First-principles data

La5Ag2Al [I4/mcm]
functional: DFT-r2SCAN
nearest neighbours (Ag–Ag): 3.05 Å
nearest neighbours (La–Ag): 3.22 Å
nearest neighbours (La–Al): 3.36 Å

V12CuAl3 [Pmmm]
functional: DFT-r2SCAN
nearest neighbours (V–V): 2.27 Å
nearest neighbours (V–Cu): 2.64 Å
nearest neighbours (V–Al): 2.65 Å

Sc6C2NSe3 [C2/m]
functional: DFT-r2SCAN
nearest neighbours (Sc–C): 2.34 Å
nearest neighbours (Sc–N): 2.34 Å
nearest neighbours (Sc–Se): 2.73 Å

Cs2RbTl2Br7 [I4/mmm]
functional: r2SCAN+rVV10
nearest neighbours (Tl–Br): 2.84 Å
nearest neighbours (Cs–Br): 3.55 Å
nearest neighbours (Rb–Br): 3.97 Å

LaRhN3 [Cmmm]
functional: DFT-r2SCAN
nearest neighbours (N–N): 1.20 Å
nearest neighbours (Rh–N): 1.97 Å
nearest neighbours (La–N): 2.54 Å

ordered Sr0.5Ca0.5S [P4/nmm]
functional: r2SCAN+rVV10
nearest neighbours (Ca–S): 2.80 Å
nearest neighbours (Sr–S): 2.93 Å

Co2Ga3 [P-3m1]
functional: DFT-r2SCAN
nearest neighbours (Co–Ga): 2.40 Å

Rb2YNp3O12 [C2/m]
functional: DFT-r2SCAN
nearest neighbours (Np–O): 1.92 Å
nearest neighbours (Y–O): 2.24 Å
nearest neighbours (Rb–O): 3.11 Å